Calculated properties

At the DFT (r2SCAN) level, orthorhombic NaBiSiO5 (#33) shows a calculated band gap of 1.9 eV.

According to hybrid DFT (HSE06), rhombohedral Hg3CrO6 (#160) has a calculated band gap of 2.2 eV.

According to DFT (r2SCAN), monoclinic MgZnGeSeBrCl3 (#6) has a calculated band gap of 2.5 eV.

According to DD-r2SCANH with spin-orbit coupling, tetragonal HgBe3Te4 (#121) has a calculated band gap of 1.8 eV.

According to hybrid DFT (HSE06), cubic Zr4Pt7Zn5 (#215) has a calculated band gap of 0.0 eV.

According to hybrid DFT (HSE06), InGa7N8 (Cm) has a calculated band gap of 2.7 eV.

According to hybrid DFT (HSE06), K2BaO2 (P-3m1) has a calculated band gap of 3.8 eV.

At the hybrid DFT (HSE06) level, CsLi17Nb18O36 (P-3m1) shows a calculated band gap of 0.1 eV.

According to DFT (r2SCAN), tetragonal Hf8Ni30Sn2C (#123) (spin-unpolarized) has a calculated band gap of 0.0 eV.

At the hybrid DFT (HSE06) level, tetragonal Li31MnO8SeCl15 (#99) shows a calculated band gap of 4.3 eV.

At the DFT (r2SCAN) level, hexagonal Ca2La3Ge3 (#193) shows a calculated band gap of 0.0 eV.

At the r2SCAN+rVV10 level, hexagonal La3CuSiSe7 (#173) shows a calculated band gap of 1.8 eV.

At the hybrid DFT (HSE06) level, trigonal InGaTeO6 (#150) shows a calculated band gap of 3.5 eV.

According to hybrid DFT (HSE06), wollastonite (CaSiO3) (P-1) has a calculated band gap of 6.7 eV.

At the hybrid DFT (HSE06) level, rhombohedral MoSiN3H (#160) shows a calculated band gap of 2.5 eV.

At the hybrid DFT (HSE06) level, hexagonal CsGdO2 (#194) shows a calculated band gap of 4.2 eV.

According to r2SCANh, triclinic NaCa7W8O31F (#1) has a calculated band gap of 5.0 eV.

According to DFT (r2SCAN), tetragonal CsRh6Al4Te2 (#123) has a calculated band gap of 0.0 eV.

At the hybrid DFT (HSE06) level, LiCaAs (P63/mmc) shows a calculated band gap of 1.6 eV.

At the SCAN level, tetragonal Ru3Nb4O14 (#136) shows a calculated band gap of 0.0 eV.

According to DFT (r2SCAN), orthorhombic LiNiCuIn (#47) has a calculated band gap of 0.0 eV.

At the hybrid DFT (HSE06) level, rhombohedral BaMn15S16 (#166) shows a calculated band gap of 2.6 eV.

At the r2SCAN+D4 level, orthorhombic SbAsSeS2 (#62) shows a calculated band gap of 1.0 eV.

According to hybrid DFT (HSE06), CuAl2O3(OH) (Cm) has a calculated band gap of 3.6 eV.